DFT results

Tb2TeO6 in P-31m, no. 162 by r²SCAN => density 7.63 g/cm³, energy above competing phases 262 meV/atom
U2Ge in Pnma by r²SCAN => density 14.05 g/cm³, energy above competing phases 46 meV/atom, cohesive energy 5.20 eV/atom, states at Fermi level 1.19 per eV per atom
CaCu5-type LaCu5 by r²SCAN => density 8.13 g/cm³, energy above competing phases -13 meV/atom, cohesive energy 4.04 eV/atom, states at Fermi level 0.61 per eV per atom
Cd(OH)2 in Pmn21 by r²SCAN => density 4.95 g/cm³, energy above competing phases 23 meV/atom, cohesive energy 3.42 eV/atom; vs expt.: Cd(OH)2 (P-3m1): density = 4.79 g/cm³ (given as specific gravity)